Computed values

r2SCAN molecular dynamics run on adsorbate-free Pt(111), one impact of a neutral 6.8 eV Xe atom, projectile launched 45° from the normal, aimed to miss one top-layer platinum atom by 1.34 Å and another by 1.03 Å, 0 K substrate, depths taken from the highest host atom, negative above it (remark: one trajectory, not a mean) finished: kinetic energy of the slab (at 133.1 fs) = 0.92 eV, kinetic energy of the slab (at 193.1 fs) = 1.32 eV, kinetic energy of the slab (at 250.3 fs) = 0.78 eV, kinetic energy of the slab (at 278.4 fs) = 0.85 eV, kinetic energy of the slab (at 335.1 fs) = 1.48 eV, kinetic energy of the slab (at 376.2 fs) = 1.63 eV